Computed values

We ran DFT (r2SCAN) on C₃H₆MoN₂O₆ (space group P2₁/m) and found that its reciprocal of the direction-averaged inverse hole effective mass is 6.834 mₑ. When C₂H₁₂F₆N₆Ti (space group C2/m) (under biaxial strain of -1.2% in the (001) plane) is calculated with r2SCAN+D3(BJ) (remark: doubtful), the reciprocal of the direction-averaged inverse hole effective mass is 2.335 mₑ. We ran DFT (r2SCAN) on AlB₃N₄ (space group Imm2) (remark: doubtful) and found that its reciprocal of the direction-averaged inverse hole effective mass is 1.134 mₑ. When SrZrBiSbO₈ (space group Cm) is calculated with vdW-DF3-opt1, the reciprocal of the direction-averaged inverse hole effective mass is 2.664 mₑ. We ran hybrid DFT (HSE06) on tetragonal SrSnO₃ (under biaxial strain of -1.5% in the (001) plane) (remark: doubtful) and found that its reciprocal of the direction-averaged inverse hole effective mass is 2.075 mₑ. We ran LMBJ on KScS₂ (space group P6₃/mmc) and found that its reciprocal of the direction-averaged inverse hole effective mass is 0.766 mₑ. We ran vdW-DF on ordered BaLi₂SnSe₀.₅S₂.₅Te (space group Cm) and found that its reciprocal of the direction-averaged inverse hole effective mass is 0.855 mₑ. When Hg₃Zn₄Te₇ (space group Cm) is calculated with DFT (r2SCAN), the reciprocal of the direction-averaged inverse hole effective mass is 0.135 mₑ, the Voigt–Reuss–Hill shear modulus is 19.51 GPa, the E_Hill is 51.18 GPa, the Poisson's ratio (Voigt–Reuss–Hill average) is 0.312 and the aggregate compressional wave velocity V_P is 3.273 km s⁻¹.